{"formula": "SrSi2", "sg": "P4132", "case": "-4.5% biaxial strain in the (111) plane", "xc": "optB88-vdW", "energy relative to the unstrained cell [meV/atom]": 43.14, "mean in-plane stress, positive in tension [GPa]": -6.863}
{"formula": "Mg₃Hg₂ZnSe₆", "sg": "P3m1", "xc": "DFT-PBE", "density [g/cm³]": 5.075, "mean distance to the nearest neighbour [Å]": 2.593, "lattice constant a [Å]": 4.277, "lattice constant c [Å]": 20.93, "mean distance from the Se site to its 4 nearest neighbours [Å]": 2.620}
{"formula": "MgAl₄", "sg": "R3̄m", "xc": "DFT-PBE", "volume [Å³/atom]": 17.6}
{"formula": "Ti₃MoAl₈", "sg": "Imm2", "case": "-2% [100] uniaxial strain", "xc": "PET-OMat-S (machine-learned potential)", "volume [Å³/atom]": 15.7}